## VP4 (space group C2/c)
PBEsol+DMFT results
largest persistent d-electron local moment in the paramagnet: 0.487 μ_B
maximum instantaneous local moment of a d shell: 1.920 μ_B
mass enhancement m*/m: 1.475

## Nb2PbC (space group P63/mmc), in the Nb2GaC lattice
PBEsol+DMFT results
largest persistent d-electron local moment in the paramagnet: 0.081 μ_B
maximum instantaneous local moment of a d shell: 1.696 μ_B
mass enhancement m*/m: 1.067

## Ti6HfAl (space group P-6m2), +1% biaxial strain in (0001), no Poisson relaxation
PBEsol+DMFT results
largest persistent d-electron local moment in the paramagnet: 0.174 μ_B
maximum instantaneous local moment of a d shell: 1.676 μ_B
mass enhancement m*/m: 1.203

## MgCuNiAl (space group F-43m), in the MgPtNiAl lattice
PBEsol+DMFT results
largest persistent d-electron local moment in the paramagnet: 0.054 μ_B
maximum instantaneous local moment of a d shell: 0.903 μ_B
mass enhancement m*/m: 1.140

## KCoO2 (space group P4/nmm), under biaxial strain of +1% in the (001) plane
PBEsol+DMFT results
remark: not the ground state
largest persistent d-electron local moment in the paramagnet: 3.661 μ_B
maximum instantaneous local moment of a d shell: 3.699 μ_B

## Nb3W5 (space group Im-3m), in the V3W5 lattice
PBEsol+DMFT results
largest persistent d-electron local moment in the paramagnet: 0.083 μ_B
maximum instantaneous local moment of a d shell: 1.691 μ_B
mass enhancement m*/m: 1.020

## LiCaRuGa3 (space group R3m)
PBEsol+DMFT results
largest persistent d-electron local moment in the paramagnet: 0.154 μ_B
maximum instantaneous local moment of a d shell: 1.459 μ_B
mass enhancement m*/m: 1.100

## SnTi2Se6 (space group R-3)
PBEsol+DMFT results
largest persistent d-electron local moment in the paramagnet: 0.052 μ_B
maximum instantaneous local moment of a d shell: 1.445 μ_B
mass enhancement m*/m: 1.054

## MoO2 (space group P42/mnm), on the lattice of VO2
PBEsol+DMFT results
largest persistent d-electron local moment in the paramagnet: 0.322 μ_B
maximum instantaneous local moment of a d shell: 1.683 μ_B
mass enhancement m*/m: 1.393

## CrIr3 (space group Pm-3m)
PBEsol+DMFT results
largest persistent d-electron local moment in the paramagnet: 1.094 μ_B
maximum instantaneous local moment of a d shell: 2.305 μ_B
mass enhancement m*/m: 1.779

## ScNbC2 (space group R-3m)
PBEsol+DMFT results
largest persistent d-electron local moment in the paramagnet: 0.057 μ_B
maximum instantaneous local moment of a d shell: 1.627 μ_B
mass enhancement m*/m: 1.014

## Hg2MnZnS2Se2 (space group Cm)
PBEsol+DMFT results
remark: not the ground state
largest persistent d-electron local moment in the paramagnet: 4.811 μ_B
maximum instantaneous local moment of a d shell: 4.831 μ_B

## TiMo2 (space group Fd-3m)
PBEsol+DMFT results
largest persistent d-electron local moment in the paramagnet: 0.061 μ_B
maximum instantaneous local moment of a d shell: 1.761 μ_B
mass enhancement m*/m: 1.131

## TiFeB2 (space group Amm2)
PBEsol+DMFT results
largest persistent d-electron local moment in the paramagnet: 1.089 μ_B
maximum instantaneous local moment of a d shell: 1.969 μ_B
mass enhancement m*/m: 2.804

## VSe2 (space group P63/mmc), in the VS2 lattice
PBEsol+DMFT results
largest persistent d-electron local moment in the paramagnet: 0.477 μ_B
maximum instantaneous local moment of a d shell: 1.844 μ_B
mass enhancement m*/m: 1.478

## Nb (space group Fd-3m)
PBEsol+DMFT results
largest persistent d-electron local moment in the paramagnet: 0.119 μ_B
maximum instantaneous local moment of a d shell: 1.770 μ_B
mass enhancement m*/m: 1.108